At the r2SCANh level, LiTa3O8 (space group C2/c) shows a theoretical E_g^dir of 4.88 eV, a crystal density of 8.24 g/cm3 and a ΔE vs. competing phases of -10 meV per atom.
According to TASK, KLi3Te2 (space group C2/m) has a theoretical offset of the lowest direct gap above the band gap from the TASK meta-GGA of 0.08 eV.
According to rev-vdW-DF2, Ba₂CuGa (space group R3m, No. 160) has a volume per atom of 36.9 Å³ per atom.
According to vdW-DF-cx, rhombohedral antimony telluride has a formation energy per atom of -0.12 eV per atom. Experimentally, it has a formation enthalpy of -56.5 kJ/mol (rhombohedral, 298 K).
According to r2SCANh, AgScSe₂ (space group P3m1, No. 156) has a volume per atom of 23.8 Å³ per atom.
At the HSE06 level, germanium ditelluride (space group P2₁/c, No. 14) shows a theoretical band gap E_g of 1.25 eV. Experimentally, GeTe2 (phase not stated) has an optical gap of 0.84 eV (film, annealed at 60 °C, partly crystallised, Tauc plot).
At the HSE06 level, ordered Cu₂Cd₀.₅Zn₀.₅SnS₄ (space group P4̄2m, No. 111) shows a theoretical band gap E_g of 1.14 eV.
According to r2SCAN+rVV10, the (131) surface of Pd13Ge2 (space group P-1) has a surface energy of 1.82 J/m2.